Calculated properties

ωB97X-D3(BJ) predicts that the transition state of the gas-phase protolysis TaHCp2(OH)2 + H2O → TaCp2(OH)3 + H2 (on the singlet potential energy surface) has a length of the Ta-H bond being cleaved of 2.02 Å, a breaking-bond Ta-H MBO of 0.44, a length of the H-O bond being cleaved of 1.30 Å, a breaking-bond H-O MBO of 0.34, an incipient Ta–O bond distance of 2.20 Å and a Mayer bond order (MBO) of the Ta–O bond being formed of 0.56.